Compound & Space group & Case & Functional & Remark & Result & expt. \\
\hline
Co3In2 & P-3m1 & - & vdW-DF-cx & not the ground state & spin polarisation near the Fermi level -48.56 %; largest spin moment on one atom 1.730 μB & - \\
BaSr$_{2}$MgGe$_{2}$O$_{8}$ & P$\bar{3}$m1 & biaxially strained by -1.5% in the (0001) plane & rigid-ion Morse (force field) & - & energy relative to the unstrained cell 3.889 meV/atom; mean in-plane stress, positive in tension -2.974 GPa & - \\
Ga$_{2}$TeS & R$\bar{3}$m & biaxially strained by +1% in the (10$\bar{1}$0) plane & PBEsol & - & volume 21 Å³/atom & - \\
CdZn$_{5}$SeTe$_{5}$ & P3m1 & - & PBEsol & - & hole mass (harmonic mean over directions) 0.242 m_e & - \\
W$_{4}$MoN$_{5}$ & P$\bar{6}$m2 & under biaxial strain of +2% in the (0001) plane, other dimensions fixed & PBEsol & - & mean distance to the nearest neighbour 2.194 Å; shortest distance from N to its first shell of neighbours 2.165 Å; longest distance from N to its first shell of neighbours 2.242 Å & - \\
face-centered cubic Cu & - & - & PBE & doubtful & density 8.869 g/cm³; mean distance to the nearest neighbour 2.562 Å; mean distance from the Cu site to its 12 nearest neighbours 2.562 Å & density 8.96 g/cm³ (cubic, 298 K) \\
LiCa2InO4 & P4/mmm & - & MACE-MPA-0 (machine-learned potential) & - & elastic constant C44 4.05 GPa & - \\
Li$_{4}$NbZn$_{3}$O$_{8}$ & R$\bar{3}$m & - & revPBE & - & formation energy -1.8 eV/atom & - \\
La2Ni2I & P-6m2 & -2.25% biaxial strain in the (11-20) plane & PBEsol & - & strain normal to the (11-20) plane 2.849 % & - \\
PbTiO$_{2}$S & P4mm & - & PBE & - & volume 17 Å³/atom & - \\
Ca$_{2}$TiCrO$_{6}$ & P4/mmm & - & SCAN & - & density of states within about 0.2 eV of the Fermi level 0.329 states/eV per atom; spin polarisation near the Fermi level 99.99 %; largest spin moment on one atom 1.945 μB & - \\
Mn3Ni9Ga4 & P4/mmm & -0.8% biaxial strain in the (001) plane & PET-OMat-S (machine-learned potential) & - & volume 12 Å³/atom & - \\
CsY2CAs & P4mm & -1% biaxial strain in the (001) plane & PBE & - & strain normal to the (001) plane 0.613 % & - \\
MnZn & Pm-3m & - & PBE & - & density of states within about 0.2 eV of the Fermi level 0.519 states/eV per atom; mean Fermi velocity 3.108 10⁵ m/s; spin polarisation near the Fermi level -29.10 %; largest spin moment on one atom 2.809 μB & Mn0.50Zn0.50 (alloy, β1, CsCl type, Pm-3m): ordered moment 3.4 μB (for Mn, canted, total Mn moment, neutron diffraction) \\
tetrataenite (FeNi) & - & biaxially strained by +2% in the (001) plane & AM05 & without LO-TO splitting & highest zone-center phonon 307 cm-1 & - \\
WTiSe$_{2}$Te$_{2}$ & P3m1 & - & r2SCAN+rVV10 & doubtful: it includes the strain energy of another functional's geometry & formation energy -0.6 eV/atom & - \\
B1 CaSe & - & - & HSE06@PBE & - & theoretical band gap 3.1 eV & band gap 3.85 eV (NaCl structure, 2 K, indirect, X-Gamma) \\
cubic perovskite BaMoO3 & Pm-3m & +3% biaxial strain in the (110) plane & r2SCAN & - & volume 14 Å³/atom & - \\
Ti2CoCu & P4/mmm & -2% uniaxial strain along [100] & PBEsol & - & volume 13 Å³/atom & - \\
ZnSnN$_{2}$ & Ima2 & - & r2SCAN & - & density 5.202 g/cm³; mean distance to the nearest neighbour 1.971 Å; lattice constant a 5.811 Å; lattice constant b 8.182 Å; lattice constant c 5.695 Å; mean distance from the Sn site to its 4 nearest neighbours 2.061 Å & - \\
Sr2CaF6 & Immm & +3.6% biaxial strain in the (001) plane, other dimensions held & PBEsol & - & lowest optical phonon at the zone centre (negative if imaginary) 96.57 cm⁻¹; mean electronic relative permittivity 2.252 & - \\
Y$_{2}$InGaO$_{6}$ & R3 & under an applied pressure of 12 GPa & PBE0@PBE & - & theoretical smallest direct gap 5.631 eV & - \\
MoPt2-type VNi$_{2}$ & - & biaxially strained by -1.5% in the (100) plane & r2SCAN & - & mean Fermi velocity 3.420 10⁵ m/s; energy relative to the unstrained cell 6.467 meV/atom; mean in-plane stress, positive in tension -5.841 GPa & - \\
cubic LaAlO$_{3}$ & - & -3% uniaxial deformation along [110] & CHGNet 0.3.0+D3(BJ) (machine-learned potential) & - & energy relative to the unstrained cell 8.650 meV/atom; uniaxial stress, positive in tension -8.733 GPa & - \\